DFT results

r2SCAN on r2SCAN+rVV10 geometries gives a free-standing (-111) film of 6 cation layers cut from monoclinic (P21/c) HfO2 (bare, doped with 2 In for Hf and 1 O vacancy per 44 Å² cell, dopants in the middle layers) (remark: not checked against measurements) a solution energy (taking up bixbyite In2O3 and giving off monoclinic HfO2) of 1.044 eV per In and a magnitude of the change on doping in the vacuum-level step of 0.12 eV.